crystal & symmetry & functional & calculated widest gap near the Fermi level [eV] & calculated gap between filled and empty levels [eV] & lab value \\
\hline
As2Te3 & P-1 & HSE06+D3(BJ) & 0.552 & 0.552 & As2Te3 (C2/m): band gap 1.0 eV (298 K) \\
monoclinic CsBe$_2$I$_5$ & C2 & r2SCAN+D3(BJ)-ATM & 4.673 & 4.673 & - \\